Simulation summary

| formula | method | remark | relative energy of substitutional Cl, referenced to the most stable Cl state there [eV] | energy of the Cl_Rh–v_Rh pair above the most favourable Cl configuration there [eV] | relative energy of the Cl interstitial or interstitialcy, referenced to the most stable Cl state there [eV] |
|---|---|---|---|---|---|
| Cl diffusion along the Σ11 (113)[1-10] symmetric tilt grain boundary in fcc Rh | PBEsol | the same calculation in r2SCAN missed its lab check | 0.00 | 0.76 | 1.59 |